Simulation summary

Within optB88-vdW//rev-vdW-DF2, SiHF3 adsorbed on CoSi2(110) exposing both Co and Si atoms (remark: the same calculation in rev-vdW-DF2 missed its lab check on binding energies) is found to have a harmonic free energy of adsorption at 10 Pa and 200 °C of 0.81 eV, a harmonic free energy of adsorption at 10 Pa and 300 °C of 1.02 eV and a harmonic free energy of adsorption at 10 Pa and 400 °C of 1.23 eV.
An O atom (neighbours In at 2.06 Å (which has 5 O), In at 2.09 Å (5 O), In at 2.13 Å (5 O)) in amorphous In-Zn oxide (In:Zn = 2:1) (defect-free, quenched sample 8, 1 eV broadening, energy scale calibrated to ZnO's measured peak) was studied in LAK with a full core hole on r2SCAN geometries (remark: not checked against measurements; a learned potential made the glass), where its O K-edge σ_abs at peak 1 of 2 equals 1.03 Mb and its cross section at the 2nd of 2 maxima in the O K-edge NEXAFS equals 0.82 Mb.
the reaction Al(dmap)* → Al* + dmap* on Al-terminated Ni2Al3(10-11) (dmap: 1-dimethylamino-2-propoxide) was studied in rev-vdW-DF2 (remark: this method puts whole depositions too far uphill), where its reaction energy with each species adsorbed separately equals -0.38 eV.
The etch step (*O)2Si(CH3)2 + HF(g) + NH3(g) → (*O)2SiF(CH3) + CH4(g) + NH3(g) (HF replacing CH3, with NH3 as the proton's relay) on amorphous SiO2 with 4.1 × 10¹⁴ Si-CH3 groups/cm² (reacting Si: initial d(Si-O) = 1.64, 1.65 Å, d(Si-C) = 1.84, 1.85 Å, 1.84 Å bond broken, 1.45 nm² supercell) was studied in HSE06-D3(BJ)//r2SCAN+rVV10 with a ωB97M-V cluster correction (remark: not checked against measurements; one patch of a glass that a learned potential made; one site of one small amorphous model), where its E_coads (both molecules before reaction, negative when bound) equals -1.13 eV.